First-principles data

When the reaction WF6 → WF5* + F* at a full inhibitor layer of aniline (bound by aniline → C6H6N* + ½ H2; 2.7 per nm²) on clean W(110) (1.48 nm² cell, gas at 10 Pa) is calculated with transition-state theory on optB88-vdW//r2SCAN+rVV10 (remark: not checked against measurements; from a constrained structure, not a true saddle; the adsorbed precursor is ionized, so this holds only at about one per cell; the inhibitors move aside, over an unknown barrier; the product can fall back, so it assumes a further step that takes 1 s; the top may be a constrained point on the way into the layer; with estimated vibrations), the log10 of the net rate per site in s⁻¹, ignoring competing reactions (250 °C) is -4.9, the log10 of the net rate per site in s⁻¹, ignoring competing reactions (400 °C) is -6.7 and the log10 of the net rate per site in s⁻¹, ignoring competing reactions (550 °C) is -7.7.